Calculated properties

- CuAu-I ordered InGaAs2 [P-4m2], Au on Ga's site, an ordered alloy, in its lowest form at each charge: HSE (remark: the spin is unsure; not checked against measurements) acceptor level (0/-) above E_v 0.32 eV, pressure dependence of the (0/-1) level above E_V, d(E_T − E_V)/dP 9 meV/GPa, pressure coefficient of E_C − ε(0/-1) 95 meV/GPa
- interstitial Ni in amorphous SiBCN containing 8% H, average of the lowest-energy sites of the cells: DD-PBE0 on r²SCAN geometries (remark: not checked against measurements; the glass is a bond-switching model; the guest binds to a flaw of the glass in some cells; charge or spin leaves the guest in some cells; an electronic state is unsure; this method may prefer other sites) double donor level (2+/+) above E_v 1.85 eV